| Crystal | Symmetry | System | Theory | Remark | Result |
|---|---|---|---|---|---|
| ordered Mg0.5Zn0.5O | Pmc21 | bismuth-for-zinc substitution, alloy with ordered site occupancies | DD-RSH-CAM | spin-orbit coupling matters here, and is left out; the host's gap may be too wide | transition level above valence band (+3/+2) 1.74 eV; transition level below conduction band (+3/+2) 3.99 eV; transition level above valence band (+2/+1) 2.13 eV; transition level below conduction band (+2/+1) 3.60 eV |
| zincblende BN | - | scandium-for-boron substitution | r²SCAN with HSE06 band edges + a polaron self-interaction correction | less sure for a partly filled d or f shell; the host's gap may be too narrow | transition level above valence band (+1/0) 0.17 eV; transition level below conduction band (+1/0) 5.62 eV |
| ordered In0.5Al0.5P | P-4m2 | fluorine-for-phosphorus substitution | HSE06 hybrid DFT | a charge may not be stable | transition level above valence band (0/-2) 2.16 eV; transition level below conduction band (0/-2) 0.11 eV |
| HfO4Si | I41/amd | zirconium-for-silicon substitution | G0W0@r²SCAN + r²SCAN relaxation energies | less sure for a partly filled d or f shell; the carriers may be the host's own; a charge may not be stable; the host's gap may be too narrow; not converged with the cell's size; not checked against measurements | transition level above valence band (0/-2) 7.15 eV |
| ZB AsGa | - | complex formed by a sulfur-for-arsenic substitution and a tin-for-gallium substitution, global-minimum configuration found for each charge state | r2SCAN meta-GGA | the pair may not be bound | transition level above valence band (+2/0) 0.64 eV; pressure coefficient of the transition level's height above the valence band (+2/0) -2 meV/GPa; pressure coefficient of the transition level's depth below the conduction band (+2/0) 113 meV/GPa |
| ordered Mg0.5Zn0.5Se | P-4m2 | titanium-for-zinc substitution, alloy with ordered site occupancies | HSE06 hybrid DFT | less sure for a partly filled d or f shell; the host's gap may be too narrow; this method missed its lab check | transition level above valence band (+2/+1) 0.51 eV; transition level below conduction band (+2/+1) 2.43 eV; transition level above valence band (+1/0) 1.75 eV; transition level below conduction band (+1/0) 1.20 eV |
| wurtzite ZnO | P63mc | Rh on Zn's site, in its lowest form at each charge | HSE06 hybrid DFT | not checked against measurements | transition level above valence band (+1/0) 1.44 eV; pressure coefficient of the transition level's height above the valence band (+1/0) -17 meV/GPa; pressure coefficient of the transition level's depth below the conduction band (+1/0) 33 meV/GPa |
| normal spinel Al2MgO4 | - | ruthenium interstitial | DD-RSH-CAM | a lower state may be missing; the guest may have taken a host atom's site; less sure for a partly filled d or f shell; the host's gap may be too wide; this method missed its lab check | transition level above valence band (+4/+3) 2.65 eV; transition level below conduction band (+4/+3) 6.58 eV |
| diamond cubic Si | - | complex formed by a substitutional carbon dopant and a substitutional sulfur dopant, global-minimum configuration found for each charge state | r2SCAN meta-GGA | - | transition level above valence band (+1/0) 0.19 eV; pressure coefficient of the transition level's height above the valence band (+1/0) -13 meV/GPa; pressure coefficient of the transition level's depth below the conduction band (+1/0) -5 meV/GPa |
| ordered In0.25Al0.75P | P-43m | potassium-for-indium substitution, alloy with ordered site occupancies | HSE06 hybrid DFT | the host's gap may be too narrow | transition level above valence band (+1/0) 0.57 eV; transition level below conduction band (+1/0) 1.83 eV; transition level above valence band (0/-1) 0.99 eV; transition level below conduction band (0/-1) 1.42 eV; transition level above valence band (-1/-2) 1.39 eV; transition level below conduction band (-1/-2) 1.01 eV |
| cubic diamond (C) | - | substitutional molybdenum dopant, global-minimum configuration found for each charge state | HSE06 hybrid DFT | - | transition level above valence band (+1/0) 0.78 eV; pressure coefficient of the transition level's height above the valence band (+1/0) 1 meV/GPa; pressure coefficient of the transition level's depth below the conduction band (+1/0) 4 meV/GPa |
| hexagonal GeO2 | - | gold-for-germanium substitution | r²SCAN with HSE06 band edges | spin-orbit coupling matters here, and is left out; less sure for a partly filled d or f shell; an unsure finite-size correction; the host's gap may be too narrow | transition level above valence band (-1/-3) 4.86 eV; transition level below conduction band (-1/-3) 0.62 eV |
| wurtzite BeO | P63mc | W on Be's site | r²SCAN with HSE06 band edges | spin-orbit coupling matters here, and is left out; less sure for a partly filled d or f shell; the host's gap may be too narrow | transition level above valence band (+1/0) 5.78 eV; transition level below conduction band (+1/0) 3.79 eV; transition level above valence band (0/-1) 7.14 eV; transition level below conduction band (0/-1) 2.42 eV; transition level above valence band (-1/-2) 7.87 eV; transition level below conduction band (-1/-2) 1.70 eV |
| 4H-CSi | P63mc | complex formed by an oxygen-for-carbon substitution and silicon on the carbon site, global-minimum configuration found for each charge state | HSE06 hybrid DFT | its two charges lie on unlike sites or axes; not checked against measurements | transition level above valence band (+2/0) 1.57 eV; pressure coefficient of the transition level's height above the valence band (+2/0) 6 meV/GPa; pressure coefficient of the transition level's depth below the conduction band (+2/0) -4 meV/GPa |
| rhombohedral Bi2Se3 | R-3m | interstitial Si | DD-RSH-CAM | a lower state may be missing; spin-orbit coupling matters here, and is left out; this method missed its lab check | transition level above valence band (+4/+2) 0.57 eV; transition level below conduction band (+4/+2) 0.18 eV |
| GaInO4Zn | P2/m | complex formed by an aluminum-for-gallium substitution and a fluorine interstitial, ordered-cation model, N↑ − N↓ equivalent to 1 μB at q = 0 and 0 μB at q = -1 | r2SCAN meta-GGA | this method missed its lab check | transition level above valence band (0/-1) 0.25 eV; transition level below conduction band (0/-1) 1.54 eV |